| Compound | Symmetry | System | Theory | Remark | Result |
|---|---|---|---|---|---|
| baddeleyite (ZrO2) | - | Va_O-Va_O pair | HSE | - | Eb for (Va_O–Va_O)^{-2} formed from Va_O^{-1} + Va_O^{-1} (energy cost of separating the pair) 0.22 eV |
| NdFe3(BO3)4 (11-23) | R32 | O-terminated, with 2 O, O and Nd beneath, from the bulk band edges | HSE | 4f levels left out | E_vac − E_VBM 7.75 eV |
| CaNiGe2 (010) | Cmcm | Ge-terminated, with Ca beneath | r²SCAN | - | surface energy per unit area 1.35 J m-2 |
| cubic Y2O3 | - | Ag_i center | HSE | further charges may be stable | (+3/+2) CTL above the VBM 0.38 eV; (+3/+2) CTL below the CBM 5.27 eV; (+2/+1) CTL above the VBM 0.83 eV; (+2/+1) CTL below the CBM 4.82 eV; (+1/-1) CTL above the VBM 4.80 eV; (+1/-1) CTL below the CBM 0.85 eV |
| Mg2InSbN4 | Pmn21 | (110) surface, ending in InN over MgN, from the bulk band edges | HSE | - | conduction band minimum below the vacuum level 3.37 eV |
| Ta2PdS6 | C2/m | Va_S center, 4i position, fractional coordinates 0.34, 0, 0.46 | r2SCAN+rVV10 with HSE06 band edges | further charges may be stable | (+2/+1) CTL above the VBM 0.23 eV; (+2/+1) CTL below the CBM 0.07 eV; (+1/0) CTL above the VBM 0.29 eV; (+1/0) CTL below the CBM 0.02 eV |
| Mo2N | I41/amd | dilute Mn solute | r²SCAN | it replaces Mo; with a chemical potential of 0.0 eV for the replaced atom | heat of solution ΔH_sol from the pure element -0.22 eV |
| Ca2GaNbO6 (110) | C2/m | terminated by a half-occupied layer of Ga, with O beneath | r²SCAN | - | theoretical surface bandgap Eg 3.54 eV |
| LiZnPO4·H2O | Pna21 | (110) surface, ending in half a plane of Li2H4 over O | r²SCAN | - | Δz of surface H (positive away from the slab center) 0.13 Å; Δz of surface Li (positive away from the slab center) -0.16 Å |
| BaCuScTe2Se | Cmcm | Va_Se center, at the chemical potential limit most favorable to the defect | r2SCAN+rVV10 with HSE06 band edges | further charges may be stable | defect formation energy at the valence band maximum (q = +2) 1.46 eV; defect formation energy at the valence band maximum (q = +1) 2.39 eV; defect formation energy at the valence band maximum (q = 0) 2.47 eV |
| RbDyO2 | R-3m | Dy_i center | r2SCAN with HSE06 band edges | further charges may be stable | luminescence band width at 300 K for capture of a hole by the defect with charge +1 0.46 eV |
| Sc3ZrSb4 (110) | Cmmm | terminated by a half-occupied layer of Sc, with 2 Sb beneath | r2SCAN+rVV10 | - | surface energy per unit area 1.49 J m-2 |
| ScCrF6 (100) | Fm-3m | F-terminated, with ScCrF4 beneath | r2SCAN+U | - | Δz of surface F (positive away from the slab center) 0.01 Å |
| chalcopyrite-ordered GaSb0.5As0.5 (110) | - | Ga-terminated, with SbAs beneath | r2SCAN+rVV10 | - | half the trace of the surface stress tensor (tensile positive) 0.6 N/m |
| SrLaInO4 | Pca21 | Va_Sr center | r2SCAN with HSE06 band edges | - | emission bandwidth at 300 K for electron capture by a center of charge -1 0.67 eV |
| defect chalcopyrite ZnGa2S4 | I-4 | (100) surface, ending in half a plane of S over ZnGa2, from the bulk band edges | HSE | - | E_vac − E_VBM 7.82 eV |
| SrAl2GeO6 | C2/c | Al on Ge's site | HSE | further charges may be stable | (0/-1) CTL above the VBM 1.24 eV; (0/-1) CTL below the CBM 4.38 eV |
| YGaS3 | Ama2 | N_S center, Wyckoff 4b, (x, y, z) = (0.25, 0.28, 0.23) | r2SCAN+rVV10 with HSE06 band edges | further charges may be stable | emission bandwidth at 300 K for electron capture by a center of charge 0 0.44 eV |
| Cu2AlBS4 | I-4 | Va_S center | r2SCAN with HSE06 band edges | - | luminescence band width at 300 K for capture of a hole by the defect with charge -1 0.31 eV |
| BaAgScTe2Se | Cmcm | Te vacancy, in the growth that favours it most | r2SCAN+rVV10 with HSE06 band edges | further charges may be stable; By its imaginary polar vibration the perfect crystal would distort at 0 K, and these numbers are for the undistorted form | defect formation energy at the valence band maximum (q = +2) 1.28 eV; defect formation energy at the valence band maximum (q = +1) 1.79 eV; defect formation energy at the valence band maximum (q = 0) 2.34 eV |
| K2Te | Fm-3m | interstitial H | HSE | - | (+1/-1) CTL above the VBM 1.80 eV; (+1/-1) CTL below the CBM 1.19 eV |
| ZnScInS4 (110) | Imma | terminated by a half-occupied layer of Zn, with ScInS4 beneath, from the bulk band edges | HSE | - | E_vac − E_VBM 6.76 eV |
| ScZr5N4 (20-1) | C2/m | terminated by a half-occupied layer of Zr, with Zr and 2 N beneath | r²SCAN | - | Δz of surface Zr (positive away from the slab center) -0.41 Å |
| cubic Dy2O3 | - | Si_O center | r2SCAN with HSE06 band edges | 4f levels left out | (+4/+3) CTL above the VBM 3.22 eV; (+4/+3) CTL below the CBM 2.26 eV; (0/-2) CTL above the VBM 4.77 eV; (0/-2) CTL below the CBM 0.71 eV |